First-principles data

- cubic boron nitride (space group F-43m, No. 216), Zn on the B site, charge 0, spin 1/2, about C3v symmetry: HSE06 total spin population on the B atoms -0.01 electrons, total spin population on the N atoms 0.92 electrons, total spin population on the Zn atoms 0.09 electrons
- wurtzite GaN (space group P63mc), B on Ga's site next to Mn on Ga's site, charge -1, spin 5/2, about C1 symmetry: HSE06 total spin population on the B atoms 0.01 electrons, total spin population on the Ga atoms 0.10 electrons, total spin population on the Mn atoms 4.58 electrons, total spin population on the N atoms 0.31 electrons